Computed values

[HSE06 on r2SCAN+rVV10 geometries] layered hexagonal (held flat) GaN with Lu on 25% of the cation sites, stress-free, one quasi-random Ga36Lu12N48 cell (remark: this method missed its lab check): computed energy gap (counting any defect levels) = 2.3 eV
[GGA-PBEsol] RuAl in Pm-3m, Al on Ru's site paired with one Ru vacancy (remark: not checked against measurements; uses lower magnetic states in which it wasn't relaxed): binding energy of the complex (positive means attraction) for Ru vacancy and Al on Ru's site = 0.16 eV
[HSE06 on r2SCAN geometries] amorphous In-Ga-Zn oxide (In:Ga:Zn = 1:1:4), O atom (neighbours Ga at 1.89 Å (which has 4 O), Zn at 1.96 Å (4 O), Zn at 2.04 Å (4 O), Zn at 2.09 Å (5 O); 2.46 Å from the defect) at an O vacancy (charge +2; the missing O was bonded to 1 In and 3 Zn; nearest metals Zn at 2.0 Å, Zn at 2.3 Å, In at 2.4 Å, Zn at 2.6 Å and Zn at 3.3 Å) (remark: such values missed their lab check; a learned potential made the glass; the sign means little, as η is near 1): C_Q (e²qQ/h) of ¹⁷O = -3.06 MHz, ηQ = 0.82
[ωB97M-V/SMD//B3LYP-D4] GeH(SiH₃)₂-SiH₃ + HO₂⁻ reaction in aqueous solution (Ge–Si bond oxidation, SiGe cluster model), stepwise oxidation mechanism, 3 additional explicit waters, etchant concentration 1 mol/L (remark: this method missed its lab check): ΔG of the reactant complex vs. separated reactants (25 °C) = 24.9 kJ mol⁻¹, Gibbs energy of activation Δ‡G for TS1 measured from the isolated reactants (formation of the Si-O bond, 25 °C) = 34.6 kJ mol⁻¹, ΔG(IM1) vs. separated reactants (bond intact, 25 °C) = 9.6 kJ mol⁻¹, second-intermediate free energy ΔG measured from the separate reactants at 25 °C (bond ruptured, nothing bound in its place) = 3.9 kJ mol⁻¹, Gibbs energy of the third transition state relative to the separated reactants (Ge-O forms and O-O breaks, 25 °C) = 40.8 kJ/mol, product-complex free energy at 25 °C, referenced to the free reactants = -404.1 kJ mol⁻¹
[transition-state theory on rev-vdW-DF2//r2SCAN+rVV10] methylated amorphous SiO2 (a model of SiOCH), with 2.8 Si-CH3 and 1.4 OH per nm², reaction OH* + phenol → OPh* + H2O, 1.45 nm² cell, gas at 10 Pa (remark: this method missed its lab check on sticking probabilities; one patch of a glass that a learned potential made; the slab may have a lower form; with estimated vibrations): Arrhenius activation energy of the reaction from the adsorbed state at 250 °C = 1.39 eV, log10 of the forward rate constant from the adsorbed state (s⁻¹) at 250 °C = -1.6, log10(k_−1/s⁻¹) for the reverse step at 250 °C = 1.9, log10 of the reactive sticking probability at 250 °C = -12.5
[scalar-relativistic r2SCAN] single gas-phase pair of neutral Pd and Os atoms, lowest state found, V(r)/(Z_1Z_2e²/4πε_0r) (remark: not checked against measurements): Coulomb screening function at an internuclear distance of 0.4 Å = 0.0623, Coulomb screening function at an internuclear distance of 0.45 Å = 0.0485, Coulomb screening function at an internuclear distance of 0.5 Å = 0.0382, Coulomb screening function at an internuclear distance of 0.6 Å = 0.0248, Coulomb screening function at an internuclear distance of 0.7 Å = 0.0166, Coulomb screening function at an internuclear distance of 0.8 Å = 0.0110
[ωB97M-V/SMD//B3LYP-D4 with no outer waters] aqueous [Pd(C₃H₄N₂)(OH)(H₂O)₂]⁺ ion, square planar, singlet, ligand bound by 1 ring N, protonated at ring N; ligand, in any protonation state: pyrazole: Pd–N(ring) Wiberg bond index = 0.44, WBI(Pd–OH) = 0.54, smallest Pd–O(water) Wiberg bond index (WBI) = 0.23, maximum Pd–OH₂ Wiberg bond index = 0.24
[r²SCAN] zincblende gallium(III) arsenide, arsenic-on-gallium antisite defect, charge 0, atom: Ga with 4 As at 2.45 Å, 4.0 Å from the defect: ground-state Bader charge of Ga = 0.67 e, Ga Bader charge variation ΔQ with respect to the perfect lattice = 0.00 e
[r2SCAN+rVV10] amorphous Si2N2O with 1.7 NH2, 3.4 OH and 3.4 NH per nm², reaction N-H* + SiMe3(NMe2) → N-SiMe3* + HNMe2 (SiMe3(NMe2) = (dimethylamino)trimethylsilane), 1.18 nm² cell (remark: one patch of a glass that a learned potential made; the slab has a lower form): H–N separation at the saddle point for the bond that forms = 1.02 Å, Si–N separation at the saddle point for the bond that forms = 2.28 Å, dTS(N–H) of the bond cleaved in the reaction = 2.09 Å, TS imaginary frequency (lower bound) = 64 1/cm
[GGA-PBEsol] TaPt₃ in Pmmn, No. 59, r²SCAN meta-GGA geometry, axes labelled b, c, a from longest to shortest: a-axis ρ₀λ figure of merit in the constant-mean-free-path approximation = 12.9 ×10⁻¹⁶ Ω m², resistivity–mean free path product for transport along b, constant-λ approximation = 12.5 ×10⁻¹⁶ Ω m², c-axis ρ₀λ figure of merit in the constant-mean-free-path approximation = 28.5 ×10⁻¹⁶ Ω m², resistivity × mean free path (constant MFP, based on direction-averaged conductivity) = 15.6 ×10⁻¹⁶ Ω m²
[HSE] beta-gallium(III) oxide in C2/m, No. 12, gallium-site manganese, Ga sublattice position coordinated by 6 O atoms, mean separation 2.00 Å, total spin magnetization 3 μB (charge state +1), 4 μB (charge state 0) (remark: the host also self-traps holes; such energies were too low in their lab check): vertical emission energy for radiative hole capture at charge state 0 = 0.86 eV, E_abs for hole photoemission to the valence band from q = +1 (vertical) = 3.46 eV
[PBEsol on r2SCAN+rVV10 geometries] a free-standing (001) film of 6 cation layers cut from monoclinic (P21/c) ZrO2, with 1 HCl taken up on each face per 27 Å² cell (remark: not checked against measurements; sensitive to the arrangement of H): absolute vacuum-level difference between the two surfaces = 0.04 eV